DFT results

With r2SCAN, we obtain for Cs₂HgO₂ (cesium mercury oxide) (I4/mmm) (remark: doubtful) a density of 5.786 g/cm³.